First-principles data

compound, space group, system, theory, remark, result
Al, "Fm-3m, #225", "exchange of a solute Co atom with a neighboring Al vacancy, 2.83 Å jump with fractional vector 0, 0.5, 0.5", PBEsol, not checked against measurements, saddle-point energy relative to the initial state 1.36 eV
"fluorinated β-Ga2O3(010), with 11.6 F per nm²", -, "reaction Ga* + 3 F* + H2O(g) → Ga vacancy + GaF2(OH)(g) + HF(g) at a top Ga atom (originally bonded to 3 F and 2 O), 1.37 nm² cell", RPBE//r2SCAN+rVV10, "r2SCAN+rVV10 missed its lab check on which materials etch; the surface is metastable, as it has a lower form", energy of the overall reaction per atom removed 2.39 eV
ZrNi2Si2, "I4/mmm, #139", -, r2SCAN + Boltzmann transport with electron-phonon scattering, this method missed its lab check, "phonon-limited electrical resistivity along a at 295 K 15.8 μΩ cm; electrical resistivity due to phonon scattering at 295 K, current along c 8.57 μΩ cm; phonon-limited ρ (295 K, from direction-averaged σ) 12.3 μΩ cm; electron mean free path λ at 295 K, from the ρλ product and the phonon-limited resistivity 7.73 nm"
clean TiSi2(001) with the C54 structure, -, "reaction Mo(NtBu)2(NMe2)2 → Mo(NtBu)(NMe2)2* + NtBu* (Mo(NtBu)2(NMe2)2 = bis(tert-butylimido)bis(dimethylamido)molybdenum), 1.57 nm² cell, gas at 10 Pa", transition-state theory on rev-vdW-DF2//r2SCAN+rVV10, this method missed its lab check on sticking probabilities; a lower path may exist; includes a rearrangement of the surface; other bonds change too; the adsorbed molecule has a nearly broken bond; the slab has a lower form; with estimated vibrations, log10 of the forward rate constant from the adsorbed state (s⁻¹) at 250 °C 12.6
α-cristobalite SiO2(101) with a surface fluorine density of 4.9 nm⁻², -, "etch step (*O)3SiF + CHF3(g) → (*O)2SiF2 + *OCHF2 (CHF3 breaking the Si-O back bond), 1.63 nm² cell", HSE06-D3(BJ)//r2SCAN+rVV10 with a CCSD(T) cluster correction, not checked against measurements, ΔE_ads prior to reaction (< 0 when bound) -0.19 eV; ΔE (separated reactants → product) 0.57 eV
Y adatom on freestanding 1T-PtSe2 (monolayer) with an isolated Pt vacancy, -, where it lands from above, r2SCAN+rVV10, the atom pulls one of the sheet's from its place, Y Bader charge 1.90 e; Y magnetic moment (Hirshfeld) 0.02 Bohr magnetons; spin moment of the whole cell (N↑ − N↓) 1 Bohr magnetons; minimum Y–Se distance 2.74 Å
conversion of singlet distorted octahedral [NbO(NH3)(OH)3(H2O)] to singlet trigonal bipyramidal [NbO(NH3)(OH)3] in aqueous solution, -, balanced by liquid water, ωB97M-V/SMD//B3LYP-D4 with no outer waters, not checked against measurements, ΔG⦵ at 25 °C 2.0 kJ mol⁻¹
interstitial H at the metastable form of the coincidence interface of Al-terminated θ-CuAl2(001) with Ta-terminated WC-type TaN(0001), -, "one solute atom per 1.08 nm², matched at 3:15 surface cells, rotated by 15°, TaN strained by 0.1% and -3.7%", PBEsol, "the same calculation in r2SCAN missed its lab check; an idealized interface, with no sites tried inside the TaN; the clean interface may be only metastable; the fracture surfaces are metastable; the conductor would break within itself first", "Rice-Wang ΔW_sep per solute, solute retained on the cleaved CuAl2 surface (< 0 embrittling) -0.09 eV"
low-density a-InGaZnO4 model with ρ = 4.75 g·cm⁻³, -, "O atom (bonded to 1 Ga and 3 Zn; 3.02 Å from the defect) at interstitial H (charge -1; as H on metal; nearest metals Ga at 1.6 Å, Zn at 2.1 Å, Ga at 3.2 Å, Zn at 3.4 Å and In at 3.7 Å)", LAK on r2SCAN geometries, such values missed their lab check; a learned potential made the glass; usually not the lowest form at this charge, ¹⁷O quadrupolar coupling constant C_Q 1.45 MHz
"hydroxylated bixbyite In2O3 (111) surface, bridging OH density 3.4 nm⁻², following replacement of 1.1 OH nm⁻² by Br", -, "reaction OH(surface) + HBr(g) → Br(surface) + H2O(g), 1.78 nm² cell", HSE06//r2SCAN+rVV10, not checked against measurements, "integral reaction energy at this coverage, averaged from zero coverage -1.24 eV; average ΔE of reaction over the coverage range from 0.6 per nm² to the present coverage -1.23 eV"
cation-codoped polar orthorhombic ZrO2 containing Y (6.25% of cation sites) and Nb (6.25% of cation sites), -, "(001) film at +2% biaxial strain, one quasi-random Zr28Y2Nb2O64 cell, single domain, axis 1 the long one and 3 along the polarization as counted from fluorite", r2SCAN+rVV10, not checked against measurements, "d33,f (clamped film, out-of-plane) -7.45 pm/V"
the gas-phase reaction Y(SiH3)3 → Y(SiH3)2 + SiH3, -, -, PBE0-D3(BJ), -, d(Y-Si) to the leaving ligand in the reactant 2.883 Å; total Wiberg-Mayer bond order to the leaving ligand 0.84; relaxed force constant of the breaking bond 85 N/m; net Bader charge on the leaving group in the reactant -0.61 e; electronic dissociation energy to unrelaxed fragments 241 kJ mol⁻¹
gas-phase dissociation of the weakly bound complex BCl(NH3)⁻ into B(NH3) and Cl⁻, -, -, ωB97M-V//ωB97X-D3(BJ), not checked against measurements; the ion is at best metastable; a dipole-bound anion wouldn't show in this basis, 0 K dissociation energy 1.31 eV
TaSi2, "P6_222, #180", "Pd substituting for Ta at the (0001) stacking fault, with a shift of 1/6[2-1-10]", RPBE on r2SCAN geometries, not checked against measurements, "E_seg at the site nearest the fault plane, negative for binding 0.269 eV; E_seg at the most stable site near the fault, negative for binding -0.334 eV"
Ru(0001) fully covered with fcc-site H, -, "N atom (in C6H18N3Sn; bonded to 2 C and Sn; one of 2 alike) of reacted Sn(NMe2)4 (split into C6H18N3Sn (on Ru) and C2H7N (with H from the slab, with no bond to the surface)), coverage 0.99 per nm²", RPBE ΔSCF on r2SCAN+rVV10 geometries, "its lab check passed, but had no case like this; other products may be lower; a charge-transfer final state, so the main line may lie higher", "N 1s binding energy (referenced to the Fermi level, calibrated to one measured line) 397.40 eV"
clean (111) facet of Cu, -, "reaction SiMe(NMe2)3 → C7H20N3Si* + H* (by C-H scission; SiMe(NMe2)3 = tris(dimethylamino)(methyl)silane), 0.88 nm² cell, gas at 10 Pa", transition-state theory on r2SCAN+rVV10, this method missed its lab check on sticking probabilities; assumes that the H is carried off, "log10 of the net rate per site in s⁻¹ at 150 °C, ignoring competing reactions 0.3; log10 of the net rate per site in s⁻¹ at 250 °C, ignoring competing reactions -0.1; log10 of the net rate per site in s⁻¹ at 350 °C, ignoring competing reactions -0.3; log10 of the net rate per site in s⁻¹ at 450 °C, ignoring competing reactions -0.5"
LuCu4Al8, "I4/mmm, #139", r2SCAN structure, r2SCAN with spin–orbit coupling + Boltzmann transport with a constant mean free path, the same calculation in r2SCAN missed its lab check, apparent carrier concentration from the magnitude of the mean Hall coefficient at 295 K 7.42 ×10²² cm⁻³; Hall-effect mobility at 295 K per nm of carrier mean free path 0.492 cm²/Vs
lone W adatom on an Ni-doped W(110) surface (1/4 of top-layer sites substituted), -, -, transition-state theory on RPBE with r2SCAN+rVV10's prefactor, not checked against measurements; the added element's arrangement is assumed, "rate constant k_hop(25 °C) per path, easiest direction 4.6e-11 s⁻¹; rate constant k_hop(100 °C) per path, easiest direction 1.7e-06 s⁻¹; rate constant k_hop(250 °C) per path, easiest direction 0.29 s⁻¹; rate constant k_hop(400 °C) per path, easiest direction 220 s⁻¹"
aqueous reaction of H3PO4 with Si(NH2)(OH)2–NHSiH3 (a molecular model of silicon nitride) to cleave the Si–N linkage, -, "3 further explicit waters, etchant at 1 mol/L, associative path", ωB97M-V/SMD//B3LYP-D4, "this method missed its lab check; the change with temperature is unreliable; probably overstates the barrier, as another protonated group would leave first; ωB97M-V's Si-N barriers are far below those from measured etch rates", "overall free-energy barrier ΔG‡ (80 °C, largest climb from the reactants or any earlier minimum) 36.1 kJ mol⁻¹; log10 of the pseudo-first-order Eyring rate constant per bond in s⁻¹ at 80 °C and 1 mol/L etchant 7.5; overall free-energy barrier ΔG‡ (160 °C, largest climb from the reactants or any earlier minimum) 40.6 kJ mol⁻¹; log10 of the pseudo-first-order Eyring rate constant per bond in s⁻¹ at 160 °C and 1 mol/L etchant 8.1"
amorphous-phase Si4O5N2, -, "reaction Si-O + H2O → Si-OH + H-O of one molecule with one Si-O bond, at one 1.67 Å bond picked for a low product, with the attacked Si bonded to 3 O and 1 N, and the leaving O to 2 Si at an angle of 91° to the bond", PBE0-D3(BJ) on r2SCAN+rVV10 geometries, a learned potential made the glass, calculated electronic gap of the cell at k = 0 before the gas molecule enters 6.07 eV; calculated Γ-point band gap of the supercell in the pre-reaction complex 6.18 eV; calculated Eg(Γ) of the product cell 6.17 eV
a-In-Zn-O (cation ratio In:Zn = 1:2), -, "O atom (bonded to 3 In; to 3 In and 1 Zn without the defect; 2.77 Å from the defect) at an O vacancy holding one H (charge +1; as H on metal; the missing O was bonded to 1 In and 3 Zn; nearest metals Zn at 1.6 Å, Zn at 2.3 Å, In at 2.3 Å, Zn at 2.9 Å and Zn at 3.6 Å)", HSE06 on r2SCAN geometries, such values missed their lab check; a learned potential made the glass; includes a lasting rearrangement of the glass, ¹⁷O quadrupolar coupling constant C_Q 1.97 MHz
reaction IrCp(CO)2* + H* → Ir(CO)2* + CpH* on Ir(211), -, -, r2SCAN+rVV10//rev-vdW-DF2, "the same calculation in rev-vdW-DF2 missed its lab check; a pose with a barely broken bond is lower; the saddle is only one stage's, and another may be higher; DFT didn't follow the whole path", reaction barrier referenced to the separately adsorbed reactants 1.15 eV
Re(0001) with 1.0 Cl per nm² on its terrace, -, "etch step *ReCl2 + *Cl → ReCl3(g) (the Re is an adatom, and takes Cl from the terrace), 1.05 nm² cell", r2SCAN+rVV10, not checked against measurements; the open-shell product is less sure, ΔE to the separated products 6.54 eV; desorption energy of the gaseous reaction product 5.49 eV
bare TiN(100) surface, -, 1.16 nm² cell, r2SCAN+rVV10, -, work function 2.79 eV
O2(ads) on HfN(100) with Hf/N termination, -, -, optB88-vdW//rev-vdW-DF2, the same calculation in rev-vdW-DF2 missed its lab check; the program warned about an electronic state, E_ads (negative if bound) -4.39 eV; ΔEf [H2O(g)/H2(g) reference] 0.38 eV
"Si0.5Ge0.5(100)-(2×1), with one Cl on each dimer atom", -, "etch step (*Ge)SiCl3 → *GeCl + SiCl2(g) (SiCl2 leaving; once the site has reacted with 2 Cl2), at the Si that starts bonded to Cl at 2.07, Cl at 2.07, Cl at 2.08, Cl at 2.69 and Ge at 2.55 Å, whose 2.07 Å bond breaks, whose 2.55 Å bond breaks, 1.22 nm² cell", HSE06-D3(BJ)//r2SCAN+rVV10 with a ωB97M-V cluster correction, r2SCAN+rVV10 missed its lab check on barriers; includes the strain of a crowded layer; one random arrangement of the alloy; other bonds change too, "overall Ea (max. rise from any state to a later one, incl. desorption) 1.20 eV"
β-Si3N4(0001) with 6.0 NH2 and 6.0 NH per nm², -, "band of the N-H stretch of weakly hydrogen-bonded NH bonded to two Si (one mode per cell) at the reacting site before the step N-MoF5* + NH3 → N-MoF4(NH2)* + HF (earlier: MoF6 binds at N-H and loses F as HF; one surface proton had also moved), 1.5 nm² cell", rev-vdW-DF2, not checked against measurements, IR band intensity per simulation cell (electric field along the surface normal) 14 km/mol
adsorbed CH3F on unpassivated Si(100) with a p(2×2) buckled-dimer reconstruction, -, "coverage 0.85 per nm², intact", r2SCAN+rVV10, -, net QTAIM charge of the adsorbate -0.06 e; vacuum level shift ΔE_vac due to adsorption -0.46 eV
gas-phase reaction GeCpMe3 → GeCpMe2 + Me, -, -, r2SCAN-D4//PBE0-D3(BJ), -, DH_298 (bond dissociation enthalpy) 304.5 kJ mol⁻¹
amorphous Al2O3 with 7.2 OH/nm², -, "reaction O-H* + RuO4 → O-RuO3(OH)*, 1.11 nm² cell", HSE06-D3(BJ)//r2SCAN+rVV10, r2SCAN+rVV10 missed its lab check on barriers; one patch of a glass that a learned potential made; other bonds change too; the slab has a lower form, transition-state energy referenced to the reactants at infinite separation 0.55 eV
an adlayer of PF3 on Rh(111), -, 1.01 nm² cell, r2SCAN+rVV10//rev-vdW-DF2, the slab's lower magnetic state isn't used, "ΔE_ads per adsorbate (mean, 1.0 nm^-2, negative = exothermic) -2.27 eV; ΔE_ads per adsorbate (mean, 2.0 nm^-2, negative = exothermic) -2.29 eV; ΔE_ads per adsorbate (mean, 3.0 nm^-2, negative = exothermic) -2.31 eV; ΔE_ads per adsorbate (mean, 4.0 nm^-2, negative = exothermic) -2.33 eV; ΔE_ads per adsorbate (mean, 5.0 nm^-2, negative = exothermic) -2.18 eV; ΔE_ads per adsorbate (mean, 6.0 nm^-2, negative = exothermic) -2.00 eV"
fcc Rh(111)/NaCl-type HfN(001) (4 atomic layers)/fcc Rh(111) stack, -, "listed from the bottom up, matched at 5:3:5 surface cells, strained by up to 1.9%, each crystal's close-packed rows turned from the last one's by 14° then 14°, the two leads twinned", RPBE, the same calculation in r2SCAN missed its lab check; an idealized interface, "adhesion strength as work of adhesion, HfN to overlying Rh 2.42 J/m2"